Computed values

Sr3Pd2Au3 [P-62m] / DFT (r2SCAN) / shear modulus 21 GPa / Young's modulus 57 GPa
gamma-TiAl [P4/mmm] / r2SCAN, for the best-conducting or the mean polarisation (remark: above a zero of ε1 at 1.44 eV that is too damped to count) / energy of the lowest plasmon for the best-conducting or the mean polarisation 16.93 eV
P4ON6(011) slab [Pnnm] / DFT (r2SCAN) / ionization potential 7.26 eV
InGaP2S8(013) slab [P222] / r2SCAN+rVV10 (remark: may be polar) / surface energy 0.31 J/m2